First-principles data

(001)-oriented La2Mg4CoCu surface in Amm2, La termination above La and 2 Mg by r2SCAN → vacuum work function 2.7 eV
(0001)-oriented Sc3RhGa3Ge2 surface in P-62m, Sc3Rh termination above Ga3Ge2 by r2SCAN → vacuum work function 4.0 eV
SrPt2 in Fd-3m, (110) surface, ending in Pt over SrPt by r2SCAN → vacuum work function 4.3 eV
(101)-oriented SrAu3Al2 surface in Pnma, 2 Au termination above Sr and 2 Al by r2SCAN → vacuum work function 3.1 eV